Computed values

Within r2SCAN, LiNi2Sn [Fm-3m] is found to have a ΔH_f of -0.22 eV/atom.